Calculated properties

amorphous InGaZnO4 surface with OH at an areal density of 6.9 nm⁻², C atom (in C2H5; bonded to 2 H and C, and to Ga of the surface) of reacted AlEt3 (split into C4H10Al (on O) and C2H5 (on Ga)), at a coverage of 0.86/nm² | r²SCAN on r²SCAN+rVV10 geometries (remark: one small patch, and a learned potential made the glass; the surface is metastable, as it has a lower form; other products may be lower) | Bader effective charge of carbon in the ground state -0.35 e | Bader charge on C in the core-hole state, including the charge of the hole -1.17 e | extra electrons in the adsorbate's Bader volumes with the core hole relative to the ground state (overestimate of charge transfer) 0.38